DFT results

Calculations on HgIn4Te2Se [Cm] with HSE06 hybrid DFT yield a calculated bandgap of 0.9 eV.

With DD-r²SCANH, we obtain for LiBeP [P4/nmm] a calculated bandgap of 2.1 eV.

With HSE06 hybrid DFT, we obtain for LaHf3N5 [Cmcm] a calculated bandgap of 1.0 eV.

With r2SCAN meta-GGA, we obtain for ReB2-type MnB2 a calculated bandgap of 0.0 eV. In the lab, MnB2 (P6/mmm) shows a band gap of 0 eV (a metal, no gap).